First-principles data

We ran rev-vdW-DF2 on transfer of the cyclo-CCHCHCHCH ligand from the Ir adatom of Ir(cyclo-CCHCHCHCH)* to the Ir(100) surface and found that its Ir–C distance in the transition state, breaking bond is 2.82 Å, its ν‡ (magnitude of the imaginary frequency, fixed slab) is 64 cm-1, its net Bader charge of the adsorbate at the transition state is -0.31 e and its E_ZPE(TS) − E_ZPE(IS) is -0.02 eV.